r2SCAN + spin-orbit coupling predicts that Mg2InNbN4 (magnesium indium niobium nitride) in Pmn21, no. 31 has a spin-splitting energy ΔE (VB) of 0.00 meV and a spin splitting of the conduction band of 0.00 meV.
r2SCAN + spin-orbit coupling predicts that CaYCuS3 (calcium yttrium copper sulfide) in Pnma, no. 62 has a spin-splitting energy ΔE (VB) of 0.00 meV, a valence-band spin-splitting constant of 0.00 eV Å, a spin splitting of the conduction band of 0.00 meV and a linear spin-splitting coefficient of the conduction band of 0.00 eV Å.
r2SCAN + spin-orbit coupling gives FrBiCdCl6 (francium bismuth cadmium chloride) in P312, no. 149 a spin-splitting energy ΔE (VB) of 17 meV and a spin splitting of the conduction band of 210 meV.
r2SCAN + spin-orbit coupling gives C12H17NO3 in P-1, no. 2 a spin-splitting energy ΔE (VB) of 0.00 meV, a valence-band spin-splitting constant of 0.00 eV Å, a spin splitting of the conduction band of 0.00 meV and a linear spin-splitting coefficient of the conduction band of 0.00 eV Å.
r2SCAN + spin-orbit coupling predicts that Ba6Mg11F34 (barium magnesium fluoride) in P-1, no. 2 has a spin-splitting energy ΔE (VB) of 0.00 meV, a valence-band spin-splitting constant of 0.00 eV Å, a spin splitting of the conduction band of 0.00 meV and a linear spin-splitting coefficient of the conduction band of 0.00 eV Å.
r2SCAN + spin-orbit coupling gives Li4PTe in P-1, no. 2 a spin-splitting energy ΔE (VB) of 0.00 meV, a valence-band spin-splitting constant of 0.00 eV Å, a spin splitting of the conduction band of 0.00 meV and a linear spin-splitting coefficient of the conduction band of 0.00 eV Å.
r2SCAN + spin-orbit coupling predicts that Li3LaI6 in C2 has a spin-splitting energy ΔE (VB) of 0.00 meV and a spin splitting of the conduction band of 3 meV.
r2SCAN + spin-orbit coupling gives ScInS2 (scandium indium sulfide) in R3m, no. 160 a spin-splitting energy ΔE (VB) of 0.00 meV and a spin splitting of the conduction band of 0.00 meV.
r2SCAN + spin-orbit coupling predicts that Cs3MgF5 (cesium magnesium fluoride) in I4/mcm, no. 140 has a spin-splitting energy ΔE (VB) of 0.00 meV, a valence-band spin-splitting constant of 0.00 eV Å, a spin splitting of the conduction band of 0.00 meV and a linear spin-splitting coefficient of the conduction band of 0.00 eV Å.
r2SCAN + spin-orbit coupling gives C16H12O10 in P-1, no. 2 a spin-splitting energy ΔE (VB) of 0.00 meV, a valence-band spin-splitting constant of 0.00 eV Å, a spin splitting of the conduction band of 0.00 meV and a linear spin-splitting coefficient of the conduction band of 0.00 eV Å.
r2SCAN + spin-orbit coupling predicts that C26H10F2N4S2 in P-1, no. 2 has a spin-splitting energy ΔE (VB) of 0.00 meV, a valence-band spin-splitting constant of 0.00 eV Å, a spin splitting of the conduction band of 0.00 meV and a linear spin-splitting coefficient of the conduction band of 0.00 eV Å.
r2SCAN + spin-orbit coupling gives Sr3BiAs (strontium bismuth arsenide) in P21/c, no. 14 a spin-splitting energy ΔE (VB) of 0.00 meV, a valence-band spin-splitting constant of 0.00 eV Å, a spin splitting of the conduction band of 0.00 meV and a linear spin-splitting coefficient of the conduction band of 0.00 eV Å.